Within r²SCAN, cubic ScMgPdAu (F-43m, No. 216) is found to have a mean Sc Bader volume of 10.6 Å3, a mean Mg Bader volume of 5.8 Å3, a mean Pd Bader volume of 25.2 Å3 and a mean Au Bader volume of 28.8 Å3.
Within r²SCAN, orthorhombic Sc4TeS2 (Cmcm, No. 63) is found to have a mean Sc Bader volume of 13.4 Å3, a mean Te Bader volume of 37.8 Å3 and a mean S Bader volume of 25.6 Å3.